Compound, Case, Method, Remark, Result
atomic H adsorbed on Al-terminated RuAl(100) precovered with 3.1 (Cp) per nm², 1.61 nm² cell, rev-vdW-DF2, this method missed its lab check on clean surfaces, formation energy relative to H₂(g) -0.30 eV
"CH₃CH₂O* on C₂H₅-precovered Ru(0001), 4.9 C₂H₅ nm⁻²", A = 1.02 nm², r2SCAN+rVV10//rev-vdW-DF2, the same calculation in rev-vdW-DF2 missed its lab check on clean surfaces; the layer has a lower arrangement that the search missed; the search may have missed a lower arrangement of the layer, "ΔE_form with CH₄, H₂O and H₂ gases as the energy reference 1.09 eV; ΔE_ads relative to the clean surface (positive = weaker adsorption) 0.37 eV"
interstitial oxygen near the interface between amorphous Hf₀.₅Zr₀.₅O₂ and the underlying amorphous SiO₂, "a-Hf₀.₅Zr₀.₅O₂ at 1.2 Å from interface 1, q = +1 with 3 bonded Zr, q = -2 with 3 bonded Zr, Fermi level at E_V of amorphous Hf₀.₅Zr₀.₅O₂, against gas-phase O₂ molecules", HISS, one site in one model; includes a wider rearrangement of the stack; the defect moves or rebonds away from this site; not checked against measurements, formation energy (q = -1) 3.64 eV; formation energy (q = -2) 5.35 eV
adsorbed atomic H on (211)-oriented rhodium precovered with 2.2 × 10¹⁴ EtCp ligands/cm², A = 1.78 nm², RPBE//rev-vdW-DF2, the same calculation in rev-vdW-DF2 missed its lab check on clean surfaces; the search may have missed a lower arrangement of the layer, formation energy relative to H₂(g) -0.31 eV
C_Si near the SiO₂/4H-SiC polar-face interfaces (model 3), "1.7 Å into the amorphous SiO2 from interface 1, the Si face, (0001), of 4H-SiC against SiO2, at a site bonded to 4 O, Fermi level at the VBM of 4H-SiC, against graphite and Si", HSE, one site in one model; not checked against measurements, formation energy (q = 0) 6.03 eV; formation energy (q = -1) 10.37 eV; formation energy (q = -2) 12.69 eV
CH2CH adsorbed on Ir(100), -, RPBE//rev-vdW-DF2, "the same calculation in rev-vdW-DF2 missed its lab check; some starts fell apart, so it may be short-lived", energy of formation from CH₄(g) and H₂(g) 1.81 eV
Si monovacancy in the vicinity of the Si₀.₇₅Ge₀.₂₅(110)/SiO₂ interface with Si₀.₇₅Ge₀.₂₅ biaxially strained to the Si lattice parameter, "2.9 Å into Si₀.₇₅Ge₀.₂₅ from interface 1, site bonded to 2 Ge + 2 Si, E_F at the Si₀.₇₅Ge₀.₂₅ VBM, against Si", HISS, one site in one model; the carrier is trapped on other atoms nearby; not checked against measurements, formation energy (q = -1) 4.24 eV
"SiH₃SiH₂SiH₂ adsorbed on (111)-oriented, Ni/Si-terminated NiSi after prior adsorption of 8.6 CO per nm²", A = 1.16 nm², RPBE//rev-vdW-DF2, "the same calculation in rev-vdW-DF2 missed its lab check on clean surfaces; the surface itself rearranges; the layer rearranges into a higher form than its reference, and a lower one may exist", energy of formation from SiH₄(g) and H₂(g) 0.57 eV; ΔE_ads relative to the clean surface (positive = weaker adsorption) 0.68 eV
Al vacancy near the interface of a SiO₂ layer on the polar faces of Al₀.₂₅Ga₀.₇₅N, "5.8 Å into the Al0.25Ga0.75N from interface 1, the metal face, (0001), of Al0.25Ga0.75N against SiO2, at a site bonded to 4 N, Fermi level at the VBM of Al0.25Ga0.75N, against fcc Al", HISS, one site in one model; a hybrid's energy for a metal is a doubtful reference; not checked against measurements, formation energy (q = 0) 9.94 eV; formation energy (q = -1) 11.86 eV
F-precovered Mo(321) (10.8 F per nm²) with adsorbed BH₂, A = 1.11 nm², rev-vdW-DF2, this method missed its lab check on clean surfaces, energy of formation from BH₃(g) and H₂(g) -1.43 eV; ΔE_ads relative to the clean surface (positive = weaker adsorption) 1.32 eV
SiH₃SiHSiH₃* on Si-terminated PtSi(011) (b < a < c) at a preadsorbed Si coverage of 15.8 nm⁻², A = 1.58 nm², rev-vdW-DF2, this method missed its lab check on clean surfaces; the surface itself rearranges; the layer rearranges into a lower form than its reference; the search may have missed a lower arrangement of the layer, energy of formation from SiH₄(g) and H₂(g) -1.13 eV; ΔE_ads relative to the clean surface (positive = weaker adsorption) 0.03 eV
CH₂CCHC* on Al/Cu-terminated θ-CuAl₂(101), -, r2SCAN+rVV10//rev-vdW-DF2, the same calculation in rev-vdW-DF2 missed its lab check, energy of formation from CH₄(g) and H₂(g) 6.03 eV
CH₃NHCH₂* on Co/Si-terminated CoSi₂(110), -, rev-vdW-DF2, this method missed its lab check, "ΔE_form with CH₄, NH₃ and H₂ gases as the energy reference 0.83 eV"
CH₃CCH₂N(CH₃)CH₃ surface species on a NiAl(100) slab with aluminum termination, -, RPBE//rev-vdW-DF2, the same calculation in rev-vdW-DF2 missed its lab check, "ΔE_form with CH₄, NH₃ and H₂ gases as the energy reference 4.98 eV"
adsorbed CH₃C on the Al-terminated ZrAl₃(110) slab in the D0₂₃ structure, -, r2SCAN+rVV10//rev-vdW-DF2, the same calculation in rev-vdW-DF2 missed its lab check, energy of formation from CH₄(g) and H₂(g) 2.14 eV
CH₃CCHCCH₂ surface species on a Ni₂Al₃(101̄1) slab with aluminum termination, -, r2SCAN+rVV10//rev-vdW-DF2, the same calculation in rev-vdW-DF2 missed its lab check, energy of formation from CH₄(g) and H₂(g) 4.83 eV
N_O defect in a-Ga-Zn-O (Ga/Zn = 2/1), "mean over 7 sites with 3 Ga around the defect's anion, Fermi level at the conduction band minimum, against ½N2 and ½O2", HSE, "a learned potential made the glass; not checked against measurements, and a related check on crystals missed; a single hole may be bound too weakly", "defect formation energy, q = 0 4.51 eV"
Si vacancy near the SiO₂/Si(001) interface (model 3), "distance to interface 1: 0.5 Å, within Si, site coordination: 4 Si, Fermi level: Si VBM, reference phase: Si", HISS, one site in one model; includes a wider rearrangement of the stack; its rebonding leaves an atom further out short of a bond; not checked against measurements, formation energy (q = -2) 5.18 eV
V_O in a-In-Ga-Sn-O (In:Ga:Sn = 4:1:1), "mean over sites, E_F = E_CBM, vs. ½O₂", DD-PBE0, a learned potential made the glass; not checked against measurements, "defect formation energy, q = +2 2.91 eV"
an O vacancy near the interface of Al2SiO5 on GaN(0001), "0.8 Å into the amorphous Al2SiO5 from interface 1, the Ga face, (0001), of GaN against Al2SiO5, at a site bonded to 2 Al + 1 Ga, Fermi level at the VBM of GaN, against O2 molecules", HSE, one site in one model; a lower structure may be missing; not checked against measurements, formation energy (q = +2) -0.09 eV
PH2 adsorbed on Mo/Si-terminated tetragonal MoSi2(110), -, RPBE//rev-vdW-DF2, the same calculation in rev-vdW-DF2 missed its lab check, energy of formation from PH₃(g) and H₂(g) -0.68 eV
interstitial H near the Si(001)/Al₂O₃ interface, "0.8 Å into the amorphous Al2O3 from interface 2, the lower (001) face of Si against Al2O3, bonded to 1 O at charge +1, bonded to 1 Si at charge -1, Fermi level at the VBM of Si, against H2 molecules", HISS, one site in one model; its depth differs with its charge; not checked against measurements, formation energy (q = -1) 0.70 eV
"H_i defect in amorphous In-Sn oxide, cation ratio In:Sn = 5:1", "mean over 8 sites with 3 In around the hydroxyl's O, Fermi level at the conduction band minimum, against ½H2", HSE, a learned potential made the glass; not checked against measurements, "defect formation energy, q = +1 -1.42 eV"
an O vacancy holding one H in amorphous In-Al-Zn oxide (In:Al:Zn = 3:1:2), "mean over sites, Fermi level at the conduction band minimum, against ½O2 and ½H2", HISS, "a learned potential made the glass; not checked against measurements; some of its traps are shallow in r2SCAN, and may ionise in a larger cell; at some sites another trap is over 1 eV lower", "defect formation energy, q = -1 4.45 eV"
one added water molecule (whole or as two hydroxyls) in amorphous Ga-Zn oxide (Ga:Zn = 1:1), "at a site beside a void where it rests at charge 0 as two hydroxyls, with O bonded to Zn at 2.01 Å, Zn at 2.04 Å, Zn at 2.07 Å, and O bonded to Zn at 1.95 Å, Zn at 1.97 Å, Zn at 2.15 Å, Fermi level at the conduction band minimum, against water vapour", r²SCAN, "a learned potential made the glass; not checked against measurements, and a related check on crystals missed; without dispersion; one site in one model; includes a lasting rearrangement of the glass", "defect formation energy, q = 0 -1.71 eV"
hydrogen interstitial (H_i) in the vicinity of the monolayer WSe₂/a-Al₂O₃ interface, "4.8 Å into the amorphous Al2O3 from interface 1, bonded to 1 O at charge +1, bonded to 2 Al at charge -1, Fermi level at the VBM of monolayer WSe2, against H2 molecules", HSE06+D3(BJ), one site in one model; not checked against measurements, formation energy (q = +1) -0.80 eV
fluorine interstitial in low-density a-InGaZnO₄ with a density of 5.53 g cm⁻³, "site where it relaxes to a fluoride ion at charge -1, F bonded to Ga at 2.03 Å, Zn at 2.27 Å, In at 2.58 Å, E_F at the conduction band bottom, against ½F₂", r²SCAN, a learned potential made the glass; not checked against measurements; one site in one model; includes a lasting rearrangement of the glass, "defect formation energy, q = -1 -3.15 eV"
F_i in a-In-Ga-Zn-O (In:Ga:Zn = 1:3:2), "site where it relaxes to a fluoride ion in charge state -1, F coordinated to two Ga atoms at 1.97 and 2.20 Å, E_F at the CBM, relative to ½F₂", HISS, a learned potential made the glass; not checked against measurements; one site in one model, "defect formation energy, q = -1 -3.80 eV"
interstitial H near the interface of Al2O3 on 4H-SiC(0001), "5.1 Å into the 4H-SiC from interface 2, the C face, (000-1), of 4H-SiC against Al2O3, bonded to 1 C + 1 Si at charge +1, bonded to 3 Si at charge -1, Fermi level at the VBM of 4H-SiC, against H2 molecules", HISS, one site in one model; not checked against measurements, formation energy (q = +1) 0.34 eV; formation energy (q = 0) 2.97 eV; formation energy (q = -1) 4.59 eV
interstitial H near the interface of amorphous Al2O3 on SnO(001), "4.9 Å into the amorphous Al2O3 from interface 2, bonded to 1 O at charge +1, bonded to 2 Al at charge -1, Fermi level at the VBM of SnO, against H2 molecules", HISS, one site in one model; its depth differs with its charge; not checked against measurements, formation energy (q = -1) 1.44 eV
CH₃CH adsorbed on Al/Cu-terminated η2-CuAl(001) (axes b < c < a), -, rev-vdW-DF2, this method missed its lab check, energy of formation from CH₄(g) and H₂(g) 1.37 eV
Hf on Si's site near the interface of SiO2 on Si3N4, "1.3 Å into the amorphous SiO2 from interface 2, at a site bonded to 1 N + 3 O, Fermi level at the VBM of amorphous Si3N4, against hcp Hf and Si", r²SCAN, one site in one model; not checked against measurements, formation energy (q = 0) -1.40 eV